## In7GaSe5S3 [P3m1, no. 156], neutral vacant Se site (site 2 of 5), 48-site supercell
HSE06+D3(BJ) results
theoretical maximum gap around the Fermi energy: 1.152 eV
theoretical energy gap between occupied and unoccupied states: 1.152 eV

## W3S4Te2 [Cm, no. 8], As-on-Te substitution (site 1 of 2), substitution level 1/6
HSE06+D3(BJ) results
theoretical maximum gap around the Fermi energy: 1.182 eV
theoretical energy gap between occupied and unoccupied states: 0.000 eV